{"compound": "Ba3MgH8", "space_group": "P63mc", "method": "DFT-HSE06", "calculated E_g [eV]": 3.62}
{"compound": "cubic Yb4Rh7Ge6", "space_group": "Im-3m, No. 229", "method": "DFT-r2SCAN", "calculated electronic band gap E_g with SOC included [eV]": 0.00}